monoclinic HfO2 (P21/c), F on O's site next to Y on Hf's site, in its lowest form at each charge / DFT-HSE06 (remark: the supercell may bias an open shell's anisotropy; not checked against measurements) / change in formation energy at a hydrostatic volume change of -1.5% (charge -1, Fermi level at the valence band top) 181 meV / change in formation energy at a hydrostatic volume change of +1.5% (charge -1, Fermi level at the valence band top) -162 meV / change in formation energy at -2% biaxial strain in the (001) plane (charge -1, Fermi level at the valence band top) 322 meV / change in formation energy at +2% biaxial strain in the (001) plane (charge -1, Fermi level at the valence band top) -308 meV / change in formation energy at -1% strain under uniaxial stress along [100] (charge -1, Fermi level at the valence band top) 106 meV / change in formation energy at +1% strain under uniaxial stress along [100] (charge -1, Fermi level at the valence band top) -106 meV
cubic boron arsenide, Si dopant on a B site complexed with a Be dopant on a B site, in its lowest form at each charge / DFT-HSE06 (remark: not checked against measurements) / change in formation energy at a hydrostatic volume change of -1.5% (charge 0) 261 meV / change in formation energy at a hydrostatic volume change of +1.5% (charge 0) -255 meV / change in formation energy at -2% biaxial strain in the (001) plane in the most favourable orientation (charge 0) 509 meV / change in formation energy at +2% biaxial strain in the (001) plane in the most favourable orientation (charge 0) -529 meV / change in formation energy at -1% strain under uniaxial stress along [110] in the most favourable orientation (charge 0) 117 meV / change in formation energy at +1% strain under uniaxial stress along [110] in the most favourable orientation (charge 0) -132 meV
aluminum nitride, Si dopant on an Al site complexed with a Be dopant on an Al site, in its lowest form at each charge / DFT-HSE06 (remark: not checked against measurements) / change in formation energy at a hydrostatic volume change of -1.5% (charge +1, Fermi level at the valence band top) -102 meV / change in formation energy at a hydrostatic volume change of +1.5% (charge +1, Fermi level at the valence band top) 94 meV / change in formation energy at -2% biaxial strain in the (001) plane (charge +1, Fermi level at the valence band top) -476 meV / change in formation energy at +2% biaxial strain in the (001) plane (charge +1, Fermi level at the valence band top) 459 meV / change in formation energy at -1% strain under uniaxial stress along [100] in the most favourable orientation (charge +1, Fermi level at the valence band top) -88 meV / change in formation energy at +1% strain under uniaxial stress along [100] in the most favourable orientation (charge +1, Fermi level at the valence band top) 85 meV
gallium(III) nitride, Zn dopant on a Ga site complexed with an As dopant on a N site, in its lowest form at each charge / DFT-HSE06 (remark: not checked against measurements) / change in formation energy at a hydrostatic volume change of -1.5% (charge -1, Fermi level at the valence band top) 347 meV / change in formation energy at a hydrostatic volume change of +1.5% (charge -1, Fermi level at the valence band top) -340 meV / change in formation energy at -2% biaxial strain in the (001) plane (charge -1, Fermi level at the valence band top) 609 meV / change in formation energy at +2% biaxial strain in the (001) plane (charge -1, Fermi level at the valence band top) -747 meV / change in formation energy at -1% strain under uniaxial stress along [100] in the most favourable orientation (charge -1, Fermi level at the valence band top) 63 meV / change in formation energy at +1% strain under uniaxial stress along [100] in the most favourable orientation (charge -1, Fermi level at the valence band top) -146 meV